{"formula": "clean SnO2(110) (rutile)", "case": "top Sn atom (originally bonded to 5 O) carrying 3 Me2amd (the surface has 3 H on its O atoms; Me2amd = N,N'-dimethylacetamidinate), surface unit cell of 1.29 nm²", "xc": "r2SCAN+rVV10", "remark": "a state may be metastable; sensitive to the slab's thickness", "Sn Bader charge [e]": 2.39, "Q_Bader(ligands, total) [e]": -1.47, "Sn atom outward displacement [Å]": 3.52, "minimum Sn-surface bond length [Å]": 2.01, "number of unbroken bonds between the Sn atom and the surface": 1}
{"formula": "cubic MgZn7Se8", "sg": "No. 216", "case": "Sn_Mg center, atomically ordered alloy", "xc": "r2SCAN meta-GGA", "tin Bader net charge at a total defect charge of +2 [e]": 1.31, "tin Bader net charge at a total defect charge of +1 [e]": 1.08, "tin Bader net charge at a total defect charge of 0 [e]": 0.91}
{"formula": "MgAl2O4 spinel", "sg": "Fd-3m", "case": "Sn on Mg's site", "xc": "r2SCAN meta-GGA", "tin Bader net charge at a total defect charge of +2 [e]": 2.49, "tin Bader net charge at a total defect charge of +1 [e]": 1.97, "tin Bader net charge at a total defect charge of 0 [e]": 1.48}